Compound, Space group, Method, V/N [Å³ per atom]
YNiO3, Pnma, CHGNet 0.3.0 (machine-learned potential), 11.1